{"formula": "Sc6InSn", "sg": "P4/mmm, tetragonal", "xc": "DFT-PBEsol", "current-weighted carrier mean free path ℓ (300 K) [nm]": 5.6, "current polarization (j_maj − j_min)/(j_maj + j_min) [%]": -50}